PBEsol run on Ru3Al (Immm), (010) slab, d_slab = 4.3 Å finished: electronic DOS in a window of about ±0.2 eV centered on the Fermi energy = 1.106 states/eV per atom
RPBE+D3 run on hexagonal gallium phosphide, (11-20) slab, d_slab = 7.7 Å finished: ionization energy = 5.42 eV; vs lab value: GaP (F-43m): ionisation energy = 6.01 eV
PBE+D4 run on calcium nitride bromide (R-3m), neutral V_N, +2.25% biaxial strain in the (0001) plane of the ordered structure, 28-atom supercell, referenced to the pure elements (remark: doubtful: it includes the strain energy of another functional's geometry) finished: formation energy = 3.84 eV
r2SCAN run on MoSiC2 (R3m), Ga_Si, 1/7 substitution finished: electronic DOS in a window of about ±0.4 eV centered on the Fermi energy = 0.378 states/eV per atom